[r2SCAN] CaSc2Ru [P4/mmm]: modulus of the scandium nuclear quadrupole coupling e²Qq/h = 3.71 MHz, max. NQR freq. (Sc) = 0.796 MHz, V_zz at the Ru nucleus = 5.28 ×10²¹ V/m², EFG asymmetry (Ru) = 0.00, modulus of the ruthenium nuclear quadrupole coupling e²Qq/h = 58.7 MHz, max. NQR freq. (Ru) = 17.6 MHz